{"formula": "NaAgN2O6", "sg": "R-3", "xc": "r2SCAN", "ΔE_mix vs. R-3c NaNO3 and R-3c AgNO3 [meV/atom]": -1.703}